TiV2CrN4 in Cmmm by PBEsol+DMFT → maximum dynamically screened moment of a d shell in the paramagnetic state 1.873 μ_B, largest instantaneous d-electron local moment 2.454 μ_B
BaVMnP2 in I-4m2 by PBEsol+DMFT → maximum dynamically screened moment of a d shell in the paramagnetic state 1.909 μ_B, largest instantaneous d-electron local moment 2.601 μ_B
FeGeO2 in Cm by PBEsol+DMFT → maximum dynamically screened moment of a d shell in the paramagnetic state 3.771 μ_B, largest instantaneous d-electron local moment 3.815 μ_B
Hf3V3GeSi2 in P-62m by PBEsol+DMFT → maximum dynamically screened moment of a d shell in the paramagnetic state 0.855 μ_B, largest instantaneous d-electron local moment 2.065 μ_B, mass enhancement factor 1.727